DFT results

monoclinic Sb₂AsS₂ (C2/m); r²SCAN+D4, averaged at 300 K; avg. mh* 0.35 m₀